Simulation summary

formula & symmetry & case & theory & m$_{e}$* [m_0] & experimental value \\
\hline
MoCrO6 & Amm2 & - & PBEsol & 0.88 & - \\
PbSiCl6 & P312 & +0.75% shear strain between [11-20] and [0001] & PBE+D3(BJ) & 1.32 & - \\
carborundum & R$\bar{3}$m, #166 & - & PBE & 0.29 & SiC (phase not stated): electron mass = 0.6 m_e \\
silver(I) metaphosphate & Fd$\bar{3}$m, #227 & - & r²SCAN & 0.32 & - \\